Q: What does r2SCAN+U give for a neutral oxygen monovacancy in MnBa2O3 (C2/c)?
A: The change of the net moment by a vacancy is 0.00 μB.

Task: estimate the r²SCAN result for LaPtGeSi2 (I4mm).
Answer: volume 19.1 Å³/atom

Q: What does r²SCAN give for Cu4LuBa (P6/mmm)?
A: The energy of formation is -0.13 eV/atom.

Q: What does r2SCAN+rVV10 give for the (100) surface of AgAuO2 (C2/m)?
A: The ionization energy is 5.66 eV.